Calculated properties

rhombohedral Ag2 Mg2 Sn2 Sr1(10-10) surface [No. 166] (5.4 Å film) was studied in DFT-LDA, where its density of states N(E) averaged over approximately EF ± 0.2 eV equals 0.362 states/eV per atom.
Within r2SCAN meta-GGA, a Ni-on-Mo substitution in tetragonal strontium molybdate(VI) (1 in 4) is found to have a M_tot per cell of 4 μ_B and a highest spin moment of any atom of 1.477 μ_B.
Within r2SCAN meta-GGA, rhombohedral B1 Pt4(0001) surface [No. 166] (15.8 Å film) is found to have a mean nearest-neighbour (NN) spacing of 2.280 Å, a separation of the film's two opposite outermost atomic planes of 13.55 Å and a minimum interatomic distance of 2.146 Å.
B1 zinc monoxide(110) surface (9.1 Å film) was studied in HSE03, where its ionization potential (IP) equals 6.0 eV. In the lab, ZnO (P63mc) shows an ionisation energy of 7.82 eV (photoemission threshold).
Within MS-B86bl, Bi substituting for W (15-fold site) in W5Si3 [C2/c] (1 in 20) (remark: doubtful: it includes the strain energy of another functional's geometry) is found to have an energy of substitution of 4.4 eV.
Within HSE12s, a (001) surface slab of Ag1 Fe2 Pd6 (about 8 Å thick (on the ordered crystal's own axes)) is found to have a computed electronic band gap of 0.0 eV.
monoclinic Hf1 Te6 V1 Zr1 [No. 8] was studied in DFT-LDA, where its density of states N(E) averaged over approximately EF ± 0.4 eV equals 0.555 states/eV per atom, its spin polarisation near the Fermi level equals 53.30 % and its highest spin moment of any atom equals 1.763 μ_B.
A Ru-on-Ir substitution in rhombohedral Al4 Co1 Ir1 Ni2 [No. 166] (1 in 4) was studied in r2SCAN+rVV10 (remark: doubtful: it includes the strain energy of another functional's geometry), where its energy of substitution equals 0.3 eV.
Within DFT (PBEsol), a Rh-on-Si substitution in alpha-diplatinum silicide (1 in 8) (remark: doubtful) is found to have an energy of substitution of 4.1 eV.
A neutral In-on-P antisite defect (site 1 of 2) in monoclinic Al1 As1 In3 P3 [No. 8] (32-atom cell) was studied in DFT (PBEsol) (remark: doubtful: the moment doesn't fit the electron count, so bands are partly filled on this k-mesh), where its M_tot per cell equals 0.602 μ_B and its highest spin moment of any atom equals 0.071 μ_B.
Within HISS, monoclinic Ge1 Si2 [No. 11] is found to have a computed electronic band gap of 1.3 eV.
Within r2SCAN+rVV10, P substituting for Sb (site 2 of 4) in Sb4Te3 [R-3m] (1 in 32) is found to have a computed E_gap (HOMO-LUMO) of 0.018 eV.
Within HSE06 hybrid DFT, monoclinic Al3 As4 Ga3 P2 [No. 6] is found to have a formation energy of -0.6 eV atom⁻¹.
A neutral Au vacancy in AuInSn [P63mc] (24-atom cell) was studied in r2SCAN meta-GGA, where its average outward breathing displacement of the defect's nearest neighbours equals -0.161 Å and its displacement d_max of the most displaced host atom equals 0.610 Å.
hexagonal Au3 Mn1 [No. 194] was studied in PBEsol+SOC (remark: not the ground state), where its total magnetic moment per atom equals 1.1 μB per atom.
Within HSE06 hybrid DFT, the (11-20) surface of Sc3GeS2 [P-3m1] (3.7 Å film) (remark: doubtful: it includes the strain energy of another functional's geometry) is found to have a surface energy σ of 1.1 J/m^2.
Within r2SCAN+rVV10, a neutral In-site vacancy (site 1 of 3) in rhombohedral In3 N7 Sc2 Y2 [No. 160] (42-atom cell) (remark: doubtful: the moment doesn't fit the electron count, so bands are partly filled on this k-mesh) is found to have a M_tot per cell of 1.956 μ_B and a highest spin moment of any atom of 0.368 μ_B.
Within HSE12s, monoclinic Pt1 S2 Se2 Ta1 [No. 8] is found to have a density of states N(E) averaged over approximately EF ± 0.2 eV of 0.482 states/eV per atom.
Within DFT-LDA, orthorhombic Ca1 Mg1 N12 [No. 22] (remark: doubtful: it includes the strain energy of another functional's geometry) is found to have a formation energy of -0.3 eV atom⁻¹.
A neutral Sn interstitial in rhombohedral Au1 Sb1 Sn2 [No. 160] (28-atom cell) was studied in MS-B86bl (remark: doubtful: the cell, or its vacuum, may be too small for this result), where its density of states N(E) averaged over approximately EF ± 0.4 eV equals 0.441 states/eV per atom.
tetragonal Cu2 S1 Te1 [No. 99] was studied in r2SCAN meta-GGA, where its density of states N(E) averaged over approximately EF ± 0.4 eV equals 0.586 states/eV per atom.
Within DFT (PBEsol), a neutral interstitial H atom in tetragonal Br5 K2 Ni1 [No. 107] (32-atom cell, from the pure elements) is found to have a defect formation energy of 0.1 eV.
Within DFT (PBEsol), a neutral O interstitial in Sr3NbFe2O9 [P-3m1] (45-atom cell) is found to have a density of states N(E) averaged over approximately EF ± 0.4 eV of 0.242 states/eV per atom, a spin polarisation near the Fermi level of -39.99 %, a M_tot per cell of 20.14 μ_B and a highest spin moment of any atom of 2.816 μ_B.
hexagonal Ca1 Pd12 [No. 191] was studied in GFN1-xTB (tight binding), where its G_Hill equals 21.51 GPa, its aggregate Young's modulus Y (VRH) equals 61.07 GPa, its C11 equals 164.1 GPa, its C12 equals 118.8 GPa, its C13 equals 104.3 GPa and its C33 equals 161.2 GPa.